Simulation summary

crystal; system; functional; remark; result
amorphous In-Ga oxide (In:Ga = 1:1); "O atom (bonded to 2 In and 1 Ga; 2.82 Å from the defect) at interstitial H (charge -1; as a hydroxyl; nearest metals Ga at 2.4 Å, In at 2.5 Å, In at 2.6 Å, Ga at 2.6 Å and Ga at 2.8 Å)"; LAK on r²SCAN geometries; "such values missed their lab check; a learned potential made the glass; it may ionize in a larger cell; metals trap two of the electrons, and in HSE06 such forms are almost never as stable as charge +1; includes a lasting rearrangement of the glass"; C_Q(¹⁷O) 4.98 MHz
bare monoclinic ZrO2(-111); "O atom (bonded to C, and to Zr of the surface; one of 2 alike) of intact adsorbed CO2, coverage 0.75 per nm²"; HSE06 ΔSCF on r²SCAN+rVV10 geometries; its lab check passed, but had no case like this; "O 1s core ionization energy (relative to the vacuum level of the surface with no adsorbate, calibrated using one experimental peak) 536.47 eV; ΔEB(O 1s) relative to the substrate line 1.29 eV"